First-principles data

When a single Mn adatom at an A step (with a square microfacet) of Ir(111) is calculated with RPBE (remark: the same calculation in r2SCAN+rVV10 missed its lab check on metal adatoms), the adsorption energy at the step foot, relative to the free atom (negative = bound) is -4.294 eV.